HSE06 predicts that BaO6Cl2 (space group Fdd2, orthorhombic) has a theoretical widest gap near the Fermi level of 7.278 eV and a theoretical gap between filled and empty levels of 7.278 eV.

HSE06 gives ordered Ba3Si0.5Ge0.5O (space group I-42m, tetragonal) a theoretical band gap of 0.34 eV.

HSE06 predicts that the (010) surface of Ca6S5 (space group C2/m) (11.9 Å film) has a theoretical band gap of 1.46 eV.

HSE06 gives a substitutional cesium impurity at the rubidium site in Rb2VCl4Br2 (space group I4/mmm, tetragonal) (on 1 of 8 sublattice sites) a net spin moment of the cell of 4 μB and a largest spin moment on one atom of 1.006 μB.

vdW-DF-cx gives a (100)-oriented VCo5 surface (space group Cmmm, orthorhombic) (8.7 Å slab) (remark: doubtful: it includes the strain energy of another functional's geometry) a surface energy of 3.42 J/m2.

HSE03+SOC predicts that the (100) surface of Pt4CuSn (space group C2/m) (4.4 Å film) (remark: doubtful: it includes the strain energy of another functional's geometry) has a surface energy of 1.36 J/m2.

r2SCAN predicts that a neutral tungsten-on-aluminum antisite defect (site 1 of 2) in WAlN2 (space group P3m1, trigonal) (32 atoms/cell) has a mean outward shift of the defect site's first shell of neighbours of 0.077 Å and a largest shift of a host atom of 0.150 Å.

PBEsol predicts that the (001) face of marrite (AgPbAsS3) (7.3 Å slab) has a theoretical smallest direct gap of 1.274 eV.

PBEsol predicts that a (101) slab of Zr2TiZn3 (~12 Å thick ({310} of the parent cubic lattice)) has a lattice constant a of 3.215 Å, a lattice constant b of 10.29 Å, a mean distance to the nearest neighbour of 2.751 Å and a height between the outermost atoms of 11.60 Å.

AM05 gives Au2ZnAgPd4In4 (space group Cm) a density of states within about 0.4 eV of the Fermi level of 0.310 states/eV per atom.

r2SCAN gives a substitutional iridium impurity at the silicon site in beta-cristobalite SiO2 (space group I-42d, tetragonal) (6.25% Ir doping) a net spin moment of the cell of 3 μB and a largest spin moment on one atom of 1.456 μB.

BEEF-vdW predicts that a (100)-oriented ScNb2Si2 surface (space group P4/mbm, tetragonal) (10.3 Å slab) (remark: doubtful: it includes the strain energy of another functional's geometry) has a surface energy of 2.65 J/m2.

r2SCAN gives a (11-20)-oriented TaAl surface (space group P63/mmc, hexagonal) (8.7 Å slab) a surface energy of 2.27 J/m2.

PBEsol gives HfCo2Al5 (space group I4/mmm, tetragonal) a formation energy of -0.52 eV/atom.

MS-PBEl predicts that a nanosheet of In2Te5(II) (space group C2/c, monoclinic) (3-layer slab) has an electron affinity of 4.07 eV.

r2SCAN predicts that Mn2Cu2N (space group P4/mmm, tetragonal) has a net magnetic moment of 1.48 μB/atom.